DFT results

low-density a-InGaZnO4 model with ρ = 5.24 g·cm⁻³, Ga atom (bonded to 4 O; 2.61 Å from the defect) at interstitial H (charge -1; as a hydroxyl; nearest metals Ga at 2.4 Å, Zn at 2.5 Å, Ga at 2.6 Å, Zn at 2.6 Å and Zn at 3.0 Å) / HSE06 on r2SCAN geometries (remark: such values missed their lab check; a learned potential made the glass; metals trap two of the electrons, and in HSE06 such forms are almost never as stable as charge +1; includes a lasting rearrangement of the glass) / quadrupole interaction constant C_Q of the ⁷¹Ga nucleus 20.2 MHz